Computed values

LaYSi$_{2}$O$_{7}$ (space group No. 5) | DFT (PBEsol) | Hill shear modulus: 45.57 GPa | Young's modulus (Voigt–Reuss–Hill average): 122.2 GPa | Γ-point frequency of the computational cell's topmost phonon branch: 993.7 cm^-1 | Hill-averaged Poisson ratio: 0.341 | speed of sound (longitudinal, polycrystalline): 6.557 km s⁻¹ | polycrystalline transverse sound velocity: 3.225 km s⁻¹
La3Ga3Ge (space group Imm2) | SevenNet-0 (machine-learned potential) | Hill shear modulus: 16.74 GPa | Young's modulus (Voigt–Reuss–Hill average): 45.72 GPa | Hill-averaged Poisson ratio: 0.365 | speed of sound (longitudinal, polycrystalline): 3.547 km s⁻¹ | polycrystalline transverse sound velocity: 1.634 km s⁻¹ | θ$_{D}$ from the mean sound velocity: 184.0 K
Sc5SbP3Se (space group Cm) | PET-OMat-S (machine-learned potential) | Hill shear modulus: 52.55 GPa | Young's modulus (Voigt–Reuss–Hill average): 130.2 GPa | Γ-point frequency of the computational cell's topmost phonon branch: 331.4 cm^-1 | E$_{mix}$ (ref. Sc$_{5}$Sb$_{4}$Se and Sc$_{5}$P$_{4}$Se, both I4/m): 38.89 meV/atom | Hill-averaged Poisson ratio: 0.238 | speed of sound (longitudinal, polycrystalline): 6.031 km s⁻¹
SbScO3 (space group R3m) | hybrid DFT (HSE06) | Hill shear modulus: 36.12 GPa | Young's modulus (Voigt–Reuss–Hill average): 95.08 GPa | elastic modulus C$_{11}$: 185.2 GPa | elastic modulus C$_{12}$: 93.52 GPa | elastic modulus C$_{13}$: 40.88 GPa | elastic modulus C$_{33}$: 106.8 GPa
Ti$_{2}$Ni$_{2}$CuAl$_{5}$ (space group No. 127) | MACE-MPA-0 (machine-learned potential) | Hill shear modulus: 54.64 GPa | Young's modulus (Voigt–Reuss–Hill average): 144.6 GPa | elastic modulus C$_{11}$: 171.0 GPa | elastic modulus C$_{12}$: 121.6 GPa | elastic modulus C$_{13}$: 106.0 GPa | elastic modulus C$_{33}$: 223.9 GPa
NaLiMgCoF$_{6}$ (space group No. 146) | DFT (PBEsol) | Hill shear modulus: 33.73 GPa | Young's modulus (Voigt–Reuss–Hill average): 88.07 GPa | elastic modulus C$_{11}$: 120.4 GPa | elastic modulus C$_{12}$: 53.13 GPa | elastic modulus C$_{13}$: 54.13 GPa | elastic modulus C$_{33}$: 115.2 GPa
Rb4ZrTiSb4 (space group I222) | DFT (PBEsol) | Hill shear modulus: 6.09 GPa | Young's modulus (Voigt–Reuss–Hill average): 16.35 GPa | Γ-point frequency of the computational cell's topmost phonon branch: 283.8 cm^-1 | E$_{mix}$ (ref. Rb$_{2}$TiSb$_{2}$ and Rb$_{2}$ZrSb$_{2}$, both Ibam): 2.644 meV/atom | Hill-averaged Poisson ratio: 0.342 | speed of sound (longitudinal, polycrystalline): 2.537 km s⁻¹
ZnAl$_{2}$SeTe$_{3}$ (space group No. 1) | DFT (PBEsol) | Hill shear modulus: 21.37 GPa | Young's modulus (Voigt–Reuss–Hill average): 53.38 GPa | Hill-averaged Poisson ratio: 0.249 | speed of sound (longitudinal, polycrystalline): 3.630 km s⁻¹ | polycrystalline transverse sound velocity: 2.098 km s⁻¹ | θ$_{D}$ from the mean sound velocity: 227.3 K
La$_{5}$Lu$_{3}$Si$_{8}$O$_{28}$ (space group No. 1) | SevenNet-0 (machine-learned potential) | Hill shear modulus: 43.89 GPa | Young's modulus (Voigt–Reuss–Hill average): 117.8 GPa | Γ-point frequency of the computational cell's topmost phonon branch: 975.0 cm^-1 | E$_{mix}$ (ref. Lu$_{2}$Si$_{2}$O$_{7}$ and La$_{2}$Si$_{2}$O$_{7}$, both P43212): 19.68 meV/atom | Hill-averaged Poisson ratio: 0.342 | speed of sound (longitudinal, polycrystalline): 5.813 km s⁻¹
Ca$_{2}$CdSbBr$_{3}$ (space group No. 123) | SevenNet-0 (machine-learned potential) | Hill shear modulus: 12.05 GPa | Young's modulus (Voigt–Reuss–Hill average): 32.14 GPa | Γ-point frequency of the computational cell's topmost phonon branch: 184.0 cm^-1 | Hill-averaged Poisson ratio: 0.334 | speed of sound (longitudinal, polycrystalline): 3.472 km s⁻¹ | polycrystalline transverse sound velocity: 1.735 km s⁻¹
Co$_{6}$Ga$_{4}$SnGe$_{3}$ (space group No. 5) | PET-OMat-S (machine-learned potential) | Hill shear modulus: 51.33 GPa | Young's modulus (Voigt–Reuss–Hill average): 135.7 GPa | Γ-point frequency of the computational cell's topmost phonon branch: 289.5 cm^-1 | E$_{mix}$ (ref. Co$_{3}$Ga$_{2}$Ge$_{2}$ and Co$_{3}$Ga$_{2}$Sn$_{2}$, both Immm): 8.620 meV/atom | Hill-averaged Poisson ratio: 0.322 | speed of sound (longitudinal, polycrystalline): 4.865 km s⁻¹
ZnCdO$_{2}$ (space group No. 8) | CHGNet 0.3.0 (machine-learned potential) | Hill shear modulus: 24.84 GPa | Young's modulus (Voigt–Reuss–Hill average): 68.96 GPa | E$_{mix}$ (ref. ZnO and CdO, both P63mc): 6.824 meV/atom | Hill-averaged Poisson ratio: 0.388 | speed of sound (longitudinal, polycrystalline): 4.761 km s⁻¹ | polycrystalline transverse sound velocity: 2.035 km s⁻¹